Q: What does HSE06 on r2SCAN geometries give for an O atom (bonded to 1 In, 1 Ga and 2 Zn at 2.00 to 2.36 Å) in a-InGaZnO4 model prepared by cooling at 3 K/ps (defect-free, melt-quenched sample 3) (remark: such values missed their lab check; a learned potential made the glass)?
A: The ¹⁷O C_Q is 2.45 MHz.